Calculated properties

rev-vdW-DF2 predicts that SiI2N(C(CH3)(NCH3))(CH3) adsorbed on Sc/Si-terminated ScSi(010) (axes c < a < b) (remark: the program warned about an electronic state; some starts fell apart, so it may be short-lived) has a shortest bond from adsorbate C to surface Sc of 2.25 Å, a shortest bond from adsorbate H to surface Sc of 2.29 Å, a shortest bond from adsorbate N to surface Sc of 2.15 Å, a shortest bond from adsorbate I to surface Sc of 2.93 Å, a longest C-N bond length within the adsorbate of 1.51 Å and a C-C bond length within the adsorbate of 1.50 Å. rev-vdW-DF2 predicts that Cp adsorbed on Al/Sc-terminated Al3Sc(111) has a shortest bond from adsorbate C to surface Sc of 2.53 Å and a C-C bond length within the adsorbate of 1.42 Å.